First-principles data

| Formula | Space group | Functional | Result |
|---|---|---|---|
| AsCdLaO | P4/nmm | r2SCAN+rVV10 | volume 20.4 Å³/atom |
| NaBa2Sb | Fm-3m | r2SCAN+rVV10 | energy of formation -0.70 eV/atom |
| SrZnHf2O6 | R3 | HSE06 | theoretical least direct gap 5.35 eV |
| Co4Pt | P-3m1 | r2SCAN | volume 11.9 Å³/atom |
| sodium gallium hydride | P6_222 | r2SCAN | energy of formation -0.16 eV/atom |
| LiAgCuO2 | C2/m | r2SCAN | density 6.38 g/cm³; cohesive energy 3.80 eV/atom |
| FLiMnO | P3m1 | r2SCAN+U | theoretical least direct gap 2.08 eV |
| Co2O6Sr3 | Imm2 | r2SCAN+U | volume 13.6 Å³/atom |